When C7H5MgNO5 [P21/c] is calculated with r2SCAN+rVV10, the formation energy is -0.81 eV/atom. When BaRh2O4 [Pmmn] is calculated with r2SCAN, the energy above hull is 1 meV/atom, the cohesive energy is 5.04 eV/atom and the density is 6.73 g/cm³. When MgIrIn₂ [Cmcm, orthorhombic] is calculated with r2SCAN, the interband ε2 (3 eV) is 14 and the interband ε2 (5 eV) is 6.6. When LiTlSrO3 [P21/m] is calculated with r2SCAN, the mean electron effective mass is 0.37 m_e. We ran r2SCAN on EuRuGe [P4/nmm, tetragonal] and found that its magnetisation is 1.28 T and its spin polarisation at Fermi level is 67 %. We ran r2SCAN+rVV10 on BaCaPI [R3m, rhombohedral] and found that its energy above hull is 27 meV/atom, its cohesive energy is 4.01 eV/atom, its density is 4.06 g/cm³ and its formation energy with spin-orbit coupling is -1.646 eV/atom. When Li₅AuO₄ [C2/m, monoclinic] is calculated with r2SCAN shifted to the HSE06 gap, the onset of direct absorption at 1 per μm is 4.22 eV, the calculated onset above band gap is 0.44 eV, the onset of direct absorption at 10 per μm is 4.63 eV, the direct absorption at 589 nm is 0.00 per μm and the efficiency of an ideal solar cell 0.5 μm thick by direct absorption is 0.0 %. We ran r2SCAN on Ti₄MnIr [P4/mmm, tetragonal] and found that its resistivity times mean free path along worst axis is 75.1 ×10⁻¹⁶ Ω m².